Simulation summary

Task: estimate the PBEsol on r2SCAN+rVV10 geometries result for a free-standing (111) film of 6 cation layers cut from cubic (fluorite, Fm-3m) CeO2 (1×2 cell, bare, doped with 1 Hf for Ce per 102 Å² cell, dopants in the outermost cation layer) (remark: not checked against measurements).
Answer: solution energy (taking up monoclinic HfO2 and giving off fluorite CeO2) 0.920 eV per Hf and doping-induced shift of the dopant-side vacuum level relative to the far-side vacuum level 0.03 eV